Q: What does revPBE give for ordered Sn0.75Si0.25S2 in C2?
A: The energy of mixing from SnS2 and SiS2 in the I-42d structure is -4.430 meV/atom.

Q: What does HSE give for ordered Sn0.5Si0.5S2 in I-4 (remark: doubtful: it includes the strain energy of another functional's geometry)?
A: The energy of mixing from SnS2 and SiS2 in the I-42d structure is -14.39 meV/atom.